InGaO3 (space group R-3c) / PBEsol / calculated band-gap energy: 1.43 eV; vs experimental value: InGaO3 (β-Ga2O3 type, C2/m): band gap 3.3 eV (approximate)
W4FeNiB4 (space group C2/m), -1.5% biaxial strain in the (100) plane / PBEsol / cell length a: 8.462 Å / length of lattice vector b: 3.118 Å / c lattice constant: 8.266 Å / crystal density: 14.88 g/cm^3 / mean nearest-neighbor separation: 2.076 Å / d_min(Ni–first shell): 2.071 Å
Al2Se3 (aluminium selenide) (space group P-3m1), uniaxial strain ∥ [1-100]: +2.4%, transverse dimensions constant / PBE+D3(BJ) (remark: doubtful: the gap is so narrow that the bands may be inverted) / harmonic mean of the directional hole effective masses: 0.380 m_e
CdHgAsCl (space group P3m1) / LDA (VWN) / N(E) within ~0.2 eV of EF: 0.162 states/eV per atom / avg. Fermi velocity vF: 3.699 10⁵ m/s
LaOs3Si2 (space group P6/mmm), ε_[11-20] = +2%, uniaxial / PBEsol (remark: doubtful) / N(E) within ~0.2 eV of EF: 0.889 states/eV per atom / energy relative to the unstrained structure: 3.313 meV per atom
Li2CdPb (space group Fm-3m), in the Li2MgPb lattice / PBEsol / mean nearest-neighbor separation: 2.921 Å / mean distance between the cadmium site and the 8 closest atoms: 2.921 Å
cubic perovskite BTO, biaxially strained by -4.5% in the (110) plane / GW (G0W0@PBE) / calculated smallest direct gap: 2.835 eV; vs experimental value: unstrained BaTiO3 (Pm-3m): band gap 3.41 eV (thermal gap from high-temperature equilibrium conductivity (above 600 C), conductivity minimum vs PO2)
In2GaAlSe6 (space group R3) / MACE-MPA-0 (machine-learned potential) / stiffness matrix element C11: 72.87 GPa / stiffness matrix element C12: 67.69 GPa / stiffness matrix element C13: 26.52 GPa / stiffness matrix element C33: 63.68 GPa / stiffness matrix element C44: -6.70 GPa